Compound	Symmetry	System	Method	Remark	Result
chalcopyrite ZnSiAs₂	I-42d, tetragonal	vanadium substituting for Si, substituted fraction x = 1/8	DFT-PBEsol	-	net spin magnetization integrated over the cell 1 Bohr magnetons; highest spin moment of any atom 1.036 Bohr magnetons
ordered Cs₀.₅Rb₀.₅CaBi	P4mm, tetragonal	neutral Cs vacancy defect, 24-atom host supercell	DFT-r2SCAN	doubtful	net spin magnetization integrated over the cell 0.500 Bohr magnetons; highest spin moment of any atom 0.066 Bohr magnetons
SrWO₄	C2/c, monoclinic	Ni substituting for W, substituted fraction x = 1/4	DFT-r2SCAN	-	net spin magnetization integrated over the cell 4 Bohr magnetons; highest spin moment of any atom 1.498 Bohr magnetons
HfTiGe2O8	Cm	N substituting for O (site 4 of 8), 1 in 24	TASK	-	net spin magnetization integrated over the cell 1 Bohr magnetons; highest spin moment of any atom 0.658 Bohr magnetons
ScCoP	P31m, trigonal	neutral Co vacancy defect, 27-atom host supercell	WC	doubtful: the result may owe much to the strain of another method's geometry	net spin magnetization integrated over the cell 4.637 Bohr magnetons; highest spin moment of any atom 0.772 Bohr magnetons
cubic ZnTe	-	Rh substituting for Zn, substituted fraction x = 1/16	DFT-PBEsol	doubtful: the moment doesn't fit the electron count, so bands are partly filled on this k-mesh	net spin magnetization integrated over the cell 2.808 Bohr magnetons; highest spin moment of any atom 1.213 Bohr magnetons
ordered In₀.₅Al₀.₅As₀.₅Sb₀.₅	P3m1, trigonal	neutral Al-on-Sb antisite defect, 36-atom host supercell	DFT-r2SCAN	doubtful	net spin magnetization integrated over the cell 0.500 Bohr magnetons; highest spin moment of any atom 0.093 Bohr magnetons
keatite (SiO₂)	-	Zn substituting for Si (site 1 of 2), substituted fraction x = 1/12	PBEsol+SOC	-	net spin magnetization integrated over the cell 2.001 Bohr magnetons; highest spin moment of any atom 0.371 Bohr magnetons; maximum absolute local orbital moment 0.006 Bohr magnetons
4H-SiC	P6₃mc, hexagonal	Ni substituting for Si (site 2 of 2), substituted fraction x = 1/16	DFT-r2SCAN	doubtful: the moment doesn't fit the electron count, so bands are partly filled on this k-mesh	net spin magnetization integrated over the cell 1.624 Bohr magnetons; highest spin moment of any atom 0.914 Bohr magnetons
wurtzite-stannite MgCu₂SiS₄	-	Pt substituting for Cu, 12.5% Pt-doped	DFT-PBEsol	-	net spin magnetization integrated over the cell 1 Bohr magnetons; highest spin moment of any atom 0.269 Bohr magnetons
Ca₂AsI	R-3m, rhombohedral	neutral interstitial I, 28-atom host supercell	DFT (LDA)	-	net spin magnetization integrated over the cell 1 Bohr magnetons; highest spin moment of any atom 0.272 Bohr magnetons
TlMo₂O₂Cl₇	Pmmn, orthorhombic	neutral Cl vacancy defect (site 2 of 3), 24-atom host supercell	DD-RSH-CAM	-	net spin magnetization integrated over the cell 3 Bohr magnetons; highest spin moment of any atom 0.997 Bohr magnetons
Cs4KLiFe2F12	R-3m	Pb substituting for Fe, 1 in 4	DFT-r2SCAN	-	net spin magnetization integrated over the cell 16 Bohr magnetons; highest spin moment of any atom 4.145 Bohr magnetons
PbC₄O₄	I4₁/amd, tetragonal	neutral C vacancy defect (2-fold site), 36-atom host supercell	DFT (LDA)	-	net spin magnetization integrated over the cell 2 Bohr magnetons; highest spin moment of any atom 1.292 Bohr magnetons
Na2AgSbCl6	R3	Mg substituting for Ag, 1 in 4	DFT-PBEsol	doubtful	net spin magnetization integrated over the cell 0.091 Bohr magnetons; highest spin moment of any atom 0.010 Bohr magnetons
Cs₅CuO₂Te	P4/mmm, tetragonal	Zn substituting for Cu, substituted fraction x = 1/4	r2SCAN+D3(BJ)-ATM	doubtful: the moment doesn't fit the electron count, so bands are partly filled on this k-mesh	net spin magnetization integrated over the cell 0.750 Bohr magnetons; highest spin moment of any atom 0.009 Bohr magnetons